Within hybrid DFT (HSE06), Al2Na2SeS3 (C2) is found to have an energy of formation of -1.3 eV/atom.